When a polar o-phase (Pca21) ZrO₂ (100) film with 6 layers of metal ions and vacuum on both sides (polar axis along c, 1×2 supercell, clean surfaces, 1 Zn substituting for Zr in the second cation layer, 1 O vacancy, both per 51 Å² supercell) is calculated with LDA on r²SCAN+rVV10 geometries (remark: the same calculation in r2SCAN+rVV10 missed its lab check; the doped film is only metastable with the dopants in the middle; includes a rearrangement of a face with the dopants in the middle), the energy of segregation from the centre of the film (negative if favourable) is -0.876 eV per Zn.